PBEsol run on Ta4Ru2N3 (C2/m), -0.75% biaxial strain in the (001) plane finished: electronic DOS in a window of about ±0.2 eV centered on the Fermi energy = 0.615 states/eV per atom, energy relative to the unstrained structure = 1.816 meV/atom, average in-plane normal stress (+ tensile, − compressive) = -2.899 GPa
r2SCAN run on PPt₂SnY (No. 129) finished: electronic DOS in a window of about ±0.2 eV centered on the Fermi energy = 0.397 states/eV per atom
PBE run on S₄TaW, ultrathin sheet finished: electronic DOS in a window of about ±0.2 eV centered on the Fermi energy = 0.399 states/eV per atom
PBEsol run on ordered Ta₀.₂₅Nb₀.₇₅N (No. 12), pressurized to 10 GPa finished: electronic DOS in a window of about ±0.2 eV centered on the Fermi energy = 0.411 states/eV per atom
r2SCAN run on TiAl3O6 (R3) finished: electronic DOS in a window of about ±0.2 eV centered on the Fermi energy = 0.431 states/eV per atom, spin polarization P close to the Fermi level = 100 %, maximum local spin moment = 0.912 μB
LDA run on HfMoN2 (P-6m2) finished: electronic DOS in a window of about ±0.2 eV centered on the Fermi energy = 0.447 states/eV per atom, mean Fermi speed = 4.579 10⁵ m/s
PBE+SOC run on LiRuPb2 (Fm-3m) finished: electronic DOS in a window of about ±0.2 eV centered on the Fermi energy = 0.485 states/eV per atom, mean Fermi speed = 4.620 10⁵ m/s
PBEsol run on Al₃As₃In₂N₂ (No. 160), pressurized to 2 GPa finished: electronic DOS in a window of about ±0.2 eV centered on the Fermi energy = 0.077 states/eV per atom